DFT results

Calculations on a (001) film of BaNiGe (about 8 Å thick (on the ordered crystal's own axes)) with HSE06 yield a calculated electronic band gap of 0.0 eV. Calculations on the (110) surface of Ni4AgAl5 [P4/mmm] (4.1 Å film) with PBEsol yield an E_vac − E_F of 4.8 eV. With PET-OMat-S (machine-learned potential), we obtain for NiAl8MoTiTa [P3m1, no. 156] a bulk elastic modulus of 128 GPa. With rev-vdW-DF2+U, we obtain for Be substituting for Ga in α-Ga2O3 [R-3c] (1 in 16) a total spin moment per cell of 0.999 Bohr magnetons and a highest spin magnetic moment among all atomic sites of 0.160 Bohr magnetons.